DFT results

At the HSE06 level, ordered Na0.5Li0.5VS2 (space group P-3m1) shows a calculated band-gap energy of 0.87 eV.